Se4 Sn2 Zr1 in Pbam, No. 55 by r²SCAN+rVV10 => Wulff-averaged surface energy 0.25 J/m^2, fraction of the Wulff shape covered by the predominant {hkl} family 51 %, equilibrium crystal shape (ECS) flatness 1.15, elongation of the equilibrium morphology 2.61, Wulff shape sphericity Ψ 0.80, E_f of a 5 nm nanoparticle -0.844 eV per atom